O2RbSc (space group P63/mmc) by DD-r2SCANH with spin-orbit coupling -> Eg^dir − Eg (DD-r2SCANH) 0.49 eV
Ga3AlN4 (space group Pm) by DD-r2SCANH with spin-orbit coupling -> Eg^dir − Eg (DD-r2SCANH) 0.00 eV